* HfSi2 [Cmcm], free-standing 0.82 nm diameter [001] nanowire, 12 atoms per repeat, as Hf4Si8, 300 K, current along the wire: PBEsol + non-self-consistent spin-orbit coupling on rescaled r2SCAN geometries (remark: not checked against measurements; functionals differ widely on its moments) ballistic conductance at E − EF = -0.2 eV 2.49 G₀, ballistic conductance at E − EF = -0.1 eV 2.90 G₀, ballistic conductance at E − EF = +0.1 eV 3.53 G₀, ballistic conductance at E − EF = +0.2 eV 4.32 G₀
* clean m-HfO2(001), Si atom (bonded to 4 O, and to O of the surface) of intact adsorbed Si(OEt)4, surface coverage 0.95 nm⁻²: r2SCAN ΔSCF on r2SCAN+rVV10 geometries (remark: not checked against measurements; the surface is metastable, as it has a lower form; partly dissociated, with a bond stretched by over 18%; at best metastable, as a reacted form is lower) core-level Si 2p3/2 binding-energy shift (relative to Si bonded to 4 O in gaseous Si(OEt)4) 0.59 eV, initial-state part of the Si 2p3/2 shift (relative to Si bonded to 4 O in gaseous Si(OEt)4) 1.90 eV, final-state (screening) part of the Si 2p3/2 shift (relative to Si bonded to 4 O in gaseous Si(OEt)4) -1.31 eV